r²SCAN+rVV10 gives an unsupported 5-cation-layer HfO₂ (-111) slab cleaved from the monoclinic P21/c phase (each surface carrying 6 added H₂O per 44 Å²) (remark: not checked against measurements) a relative change in interlayer spacing from the bulk value for cation layers 1 and 2 (layer 1 at the surface, mean of the two faces) of -0.1 % and a relative change in interlayer spacing from the bulk value for cation layers 2 and 3 (layer 1 at the surface, mean of the two faces) of 0.1 %.